formula & system & method & bond angle ∠(O–Mo–O) [°] \\
\hline
gaseous MoO2Cl2⁺ & doublet, cation of: dichlorodioxomolybdenum & ωB97X-D3(BJ) & 101 \\
gaseous MoCp(OMe)2⁻ & triplet, anion of: (cyclopentadienyl)dimethoxomolybdenum & ωB97X-D3(BJ) & 88 \\